Computed values

formula; symmetry; theory; remark; result
Ba3ZnMnO6; R-3c; PBE+U; -; formation energy -2.54 eV/atom
AlGaIn3N5; Cm, No. 8; revPBE+D3(BJ); doubtful; hole mass (harmonic mean over directions) 0.164 m_e